Computed values

We ran ωB97M-V/SMD//B3LYP-D4 on Si-O bond breaking by the HF/H₃O⁺ pair in the water-solvated Si(OSiH₃)₂(CH₃)-OSiH₃ cluster model of a low-dielectric-constant organosilicate (3 additional explicit water molecules, 1 M preassociated etchant, direct pathway without adduct formation) (remark: this method missed its lab check) and found that its activation free energy at 25 °C (largest rise from the reactants or any earlier minimum) is 82.6 kJ mol⁻¹ and its log10 of the Eyring rate constant per bond (s⁻¹) at 25 °C and 1 M preassociated etchant is -1.7.
When Si nitride Si-N bond cleavage by HF + H₃O⁺ (Si(OH)₃-NHSi(OH)₃ cluster, water as solvent) (1 M pre-complexed etchant, +3 explicit H2O, associative route) is calculated with ωB97M-V/SMD//B3LYP-D4 (remark: this method missed its lab check; ωB97M-V's Si-N barriers are far below those from measured etch rates), the activation free energy at 25 °C (largest rise from the reactants or any earlier minimum) is 23.6 kJ mol⁻¹ and the log10 of the Eyring rate constant per bond (s⁻¹) at 25 °C and 1 M preassociated etchant is 8.7.
We ran ωB97M-V/C-PCM//B3LYP-D4 on OH⁻-induced splitting of Ge(OH)F₂-OGe(OH)₃ (GeO₂ model cluster) at its Ge–O bond under aqueous conditions (microsolvated by 3 extra waters, 1 mol/L etchant, associative route) (remark: this method missed its lab check) and found that its activation free energy at 25 °C (largest rise from the reactants or any earlier minimum) is 59.5 kJ mol⁻¹ and its decadic logarithm of the Eyring–Polanyi rate per bond in s⁻¹ at 25 °C with etchant at 1 mol dm⁻³ is 2.4.
We ran ωB97M-V/C-PCM//B3LYP-D4 on the aqueous cleavage of the Si-N bond of Si(NHSiH3)2(NH2)-NH2 (a cluster model of silicon nitride) by F⁻ (3 further explicit waters, etchant at 1 mol/L, associative path) (remark: this method missed its lab check; ωB97M-V's Si-N barriers are far below those from measured etch rates) and found that its activation free energy at 25 °C (largest rise from the reactants or any earlier minimum) is 58.4 kJ mol⁻¹ and its decadic logarithm of the Eyring–Polanyi rate per bond in s⁻¹ at 25 °C with etchant at 1 mol dm⁻³ is 2.6.
We ran ωB97M-V/SMD//B3LYP-D4 on the breaking of the Ga-As bond in a cluster model of GaAs, Ga(OH)₂(H₂O)-AsH₂, on reaction with HBr in the aqueous phase (with 3 extra waters treated explicitly, 1 mol L⁻¹ preassembled etchant, metal first coordinates the incoming group) (remark: this method missed its lab check; the metal has fewer neighbors than in many solids, so may react far more easily than its film; the metal may hold too few waters; ωB97M-V's barriers on metals are below measured ones) and found that its activation free energy at 25 °C (largest rise from the reactants or any earlier minimum) is 78.7 kJ mol⁻¹ and its log10 of the Eyring rate constant per bond (s⁻¹) at 25 °C and 1 M preassociated etchant is -1.0.
We ran ωB97M-V/C-PCM//B3LYP-D4 on the splitting of the Si-H bond of the SiGe model compound Si(GeH₃)₂(SiH₃)-H by the F⁻ anion in water (microsolvated by 3 extra waters, 1 mol/L etchant, associative route) (remark: this method missed its lab check) and found that its activation free energy at 25 °C (largest rise from the reactants or any earlier minimum) is 128.6 kJ mol⁻¹ and its decadic logarithm of the Eyring–Polanyi rate per bond in s⁻¹ at 25 °C with etchant at 1 mol dm⁻³ is -9.7.
We ran DLPNO-CCSD(T)/CBS//B3LYP-D4 plus ωB97M-V/SMD solvation on the aqueous cleavage of the B-F bond of [B(OH)3-F]⁻ by water (helped by HF) (3 further explicit waters, etchant at 1 mol/L, an alternative to the lowest path found, dissociative path) (remark: this method missed its lab check) and found that its activation free energy at 25 °C (largest rise from the reactants or any earlier minimum) is 43.2 kJ mol⁻¹.
When the aqueous cleavage of the Si-C bond of Si(OH)2-CH2 in the ring Si(OH)2CH2(SiH2CH2)2 (a cluster model of SiC or SiCO) by F⁻ (microsolvated by 3 extra waters, 1 mol/L etchant, associative route) is calculated with r2SCAN-D4/SMD//B3LYP-D4 (remark: this method missed its lab check), the activation free energy at 25 °C (largest rise from the reactants or any earlier minimum) is 136.9 kJ mol⁻¹ and the decadic logarithm of the Eyring–Polanyi rate per bond in s⁻¹ at 25 °C with etchant at 1 mol dm⁻³ is -11.2.
We ran PBE0-D3(BJ)/SMD//B3LYP-D4 on the aqueous cleavage of the Si-O bond of Si(OSi(OH)3)(OH)2-OSi(OH)3 (a cluster model of SiO2) by acid hydrolysis with H3O⁺ (3 further explicit waters, etchant at 1 mol/L, associative path) (remark: this method missed its lab check; probably too high, as the hydronium must stay beside the bond) and found that its activation free energy at 25 °C (largest rise from the reactants or any earlier minimum) is 80.7 kJ mol⁻¹ and its decadic logarithm of the Eyring–Polanyi rate per bond in s⁻¹ at 25 °C with etchant at 1 mol dm⁻³ is -1.4.
When the aqueous cleavage of the Si-O bond of Si(CH3)2-O in the ring Si(CH3)2O(SiH2O)2 (a cluster model of a low-k organosilicate) by F⁻ (microsolvated by 3 extra waters, 1 mol/L etchant, associative route) is calculated with r2SCAN-D4/SMD//B3LYP-D4 (remark: this method missed its lab check), the activation free energy at 25 °C (largest rise from the reactants or any earlier minimum) is 62.9 kJ mol⁻¹ and the decadic logarithm of the Eyring–Polanyi rate per bond in s⁻¹ at 25 °C with etchant at 1 mol dm⁻³ is 1.8.
We ran LC-ωPBE-D3(BJ)/SMD//B3LYP-D4 on H₂F₃⁻-induced splitting of Si(OH)₂F-OSiH₃ (SiO₂ model cluster) at its Si–O bond under aqueous conditions (microsolvated by 3 extra waters, 1 mol/L etchant, associative route) (remark: this method missed its lab check) and found that its activation free energy at 25 °C (largest rise from the reactants or any earlier minimum) is 41.1 kJ mol⁻¹ and its decadic logarithm of the Eyring–Polanyi rate per bond in s⁻¹ at 25 °C with etchant at 1 mol dm⁻³ is 5.6.
When the aqueous cleavage of the Ge-N bond of Ge(OH)3-NHGe(OH)3 (a cluster model of the oxidised surface of a nitride of Ge) by HF (3 further explicit waters, etchant at 1 mol/L, an alternative to the lowest path found, associative path) is calculated with PBE0-D3(BJ)/SMD//B3LYP-D4 (remark: this method missed its lab check), the activation free energy at 25 °C (largest rise from the reactants or any earlier minimum) is 31.8 kJ mol⁻¹.
We ran r2SCAN-D4/SMD//B3LYP-D4 on the aqueous-phase reaction of H₃PO₄ with SiH₂(NH₂)–NHSiH₃ (hydrogen-rich nitride or polysilazane cluster model) that breaks the Si–N bond (with 3 extra explicit water molecules and 1 M etchant, via an associative route other than the lowest route identified) (remark: this method missed its lab check; ωB97M-V's Si-N barriers are far below those from measured etch rates) and found that its activation free energy at 25 °C (largest rise from the reactants or any earlier minimum) is 29.7 kJ mol⁻¹.
When the aqueous cleavage of the B-O bond of [B(OH)F2-OSiH3]⁻ (a cluster model of borosilicate glass) by H3PO4 (3 additional explicit water molecules, 1 M etchant, dissociative pathway) is calculated with LC-ωPBE-D3(BJ)/SMD//B3LYP-D4 (remark: this method missed its lab check; rough, as its top isn't a saddle), the activation free energy at 25 °C (largest rise from the reactants or any earlier minimum) is 66.4 kJ mol⁻¹ and the decadic logarithm of the Eyring–Polanyi rate per bond in s⁻¹ at 25 °C with etchant at 1 mol dm⁻³ is 1.2.
When the aqueous cleavage of the Ge-Ge bond of Ge(OGeH3)3-GeH3 (a cluster model of germanium under its native oxide) by water (3 further explicit waters, in pure water, associative path) is calculated with ωB97M-V/C-PCM//B3LYP-D4 (remark: this method missed its lab check; ωB97M-V's barriers for Ge and SiGe are far above those from measured etch rates), the activation free energy at 25 °C (largest rise from the reactants or any earlier minimum) is 167.6 kJ mol⁻¹ and the log10 of the per-bond transition state theory rate in s⁻¹ at 25 °C in pure H2O is -16.6.
When Si-N bond breaking by acid hydrolysis (H₃O⁺ in water, Si3N4 cluster model Si(NH₂)(OH)₂-NH₂) (microsolvated by 3 extra waters, 1 mol/L etchant, associative route) is calculated with r2SCAN-D4/SMD//B3LYP-D4 (remark: this method missed its lab check; ωB97M-V's Si-N barriers are far below those from measured etch rates), the activation free energy at 25 °C (largest rise from the reactants or any earlier minimum) is 31.7 kJ mol⁻¹ and the decadic logarithm of the Eyring–Polanyi rate per bond in s⁻¹ at 25 °C with etchant at 1 mol dm⁻³ is 7.2.
We ran ωB97M-V/C-PCM//B3LYP-D4 on aqueous-phase scission by H₃PO₄ of the In–N linkage in the [In(OH)₃–NH₂]⁻ cluster representing InN in basic solution (3 additional explicit H₂O, etchant at 1 mol L⁻¹, path starting with binding of the new group at the metal center) (remark: this method missed its lab check; the metal has fewer neighbors than in many solids, so may react far more easily than its film; the metal may hold too few waters; ωB97M-V's barriers on metals are below measured ones) and found that its activation free energy at 25 °C (largest rise from the reactants or any earlier minimum) is 49.3 kJ mol⁻¹ and its decadic logarithm of the Eyring–Polanyi rate per bond in s⁻¹ at 25 °C with etchant at 1 mol dm⁻³ is 4.2.
We ran r2SCAN-D4/SMD//B3LYP-D4 on the aqueous cleavage of the Si-O bond of SiH2(OH)-OSiH3 (a cluster model of hydrogen silsesquioxane) by water (helped by H3PO4) (3 further explicit waters, etchant at 1 mol/L, associative path) (remark: this method missed its lab check) and found that its activation free energy at 25 °C (largest rise from the reactants or any earlier minimum) is 58.1 kJ mol⁻¹ and its decadic logarithm of the Eyring–Polanyi rate per bond in s⁻¹ at 25 °C with etchant at 1 mol dm⁻³ is 2.6.
When the reaction of H₃O⁺(aq) with the low-k SiOCH model cluster Si(CH₃)₂(OH)-CH₃ that hydrolyzes the Si–C bond (3 additional explicit water molecules, 1 M etchant, dissociative pathway) is calculated with ωB97M-V/SMD//B3LYP-D4 (remark: this method missed its lab check; probably too high, as the hydronium must stay beside the bond), the activation free energy at 25 °C (largest rise from the reactants or any earlier minimum) is 159.4 kJ mol⁻¹, the decadic logarithm of the Eyring–Polanyi rate per bond in s⁻¹ at 25 °C with etchant at 1 mol dm⁻³ is -15.1 and the log10 of the bimolecular Eyring rate constant per bond (L mol⁻¹ s⁻¹, 25 °C, dilute limit) is -15.1.
When the aqueous cleavage of the Si-N bond of Si(NH2)3-NH2 (a cluster model of silicon nitride) by water (3 further explicit waters, in pure water, an alternative to the lowest path found, associative path) is calculated with DLPNO-CCSD(T)/CBS//B3LYP-D4 plus ωB97M-V/SMD solvation (remark: this method missed its lab check; ωB97M-V's Si-N barriers are far below those from measured etch rates), the activation free energy at 25 °C (largest rise from the reactants or any earlier minimum) is 85.7 kJ mol⁻¹.
We ran r2SCAN-D4/SMD//B3LYP-D4 on the Si-Ge bond-breaking step in wet etching of SiGe (modeled by the SiH(GeH₃)₂-GeH₃ cluster) by liquid water (3 additional explicit water molecules, pure water, direct pathway without an adduct, not the lowest path found) (remark: this method missed its lab check; rough, as a constrained structure stands in for a saddle; ωB97M-V's barriers for Ge and SiGe are far above those from measured etch rates) and found that its activation free energy at 25 °C (largest rise from the reactants or any earlier minimum) is 130.1 kJ mol⁻¹.
When Si-Si bond oxidation in an aqueous medium with HO₂⁻ as the oxidant (silicon represented by a Si(SiH₃)₂(OH)-SiH₃ cluster) (stepwise oxidative pathway, 1 M etchant, 6 added explicit waters) is calculated with LC-ωPBE-D3(BJ)/SMD//B3LYP-D4 (remark: this method missed its lab check), the activation free energy at 25 °C (largest rise from the reactants or any earlier minimum) is 45.4 kJ mol⁻¹ and the decadic logarithm of the Eyring–Polanyi rate per bond in s⁻¹ at 25 °C with etchant at 1 mol dm⁻³ is 4.8.
When the aqueous cleavage of the Si-O bond of Si(OH)2(O⁻)-OSiH3 (a cluster model of SiO2 in an alkali) by acid hydrolysis with H3O⁺ (3 further explicit waters, etchant at 1 mol/L, associative path) is calculated with ωB97M-V/SMD//B3LYP-D4 (remark: this method missed its lab check), the activation free energy at 25 °C (largest rise from the reactants or any earlier minimum) is 75.3 kJ mol⁻¹ and the decadic logarithm of the Eyring–Polanyi rate per bond in s⁻¹ at 25 °C with etchant at 1 mol dm⁻³ is -0.4.
We ran ωB97M-V/C-PCM//B3LYP-D4 on the aqueous cleavage of the Ge-Te bond of GeH2(OH)-TeGeH3 (a cluster model of GeTe) by OH⁻ (3 further explicit waters, etchant at 1 mol/L, direct path with no adduct) (remark: this method missed its lab check) and found that its activation free energy at 25 °C (largest rise from the reactants or any earlier minimum) is 34.4 kJ mol⁻¹ and its decadic logarithm of the Eyring–Polanyi rate per bond in s⁻¹ at 25 °C with etchant at 1 mol dm⁻³ is 6.8.